First-principles data

| Formula | Space group | Functional | Remark | Result |
|---|---|---|---|---|
| InSbTe3 | Immm | GGA-PBE | doubtful | density of states within about 0.2 eV of the Fermi energy 0.400 states/eV per atom |
| Cu5Fe3 | P4mm | GGA-PBEsol | - | density 8.892 g/cc; mean nearest-neighbor separation 2.494 Å; lattice parameter a 3.542 Å; unit-cell parameter c 7.222 Å; average distance from the Cu site to the atoms in its nearest-neighbour shell 2.591 Å |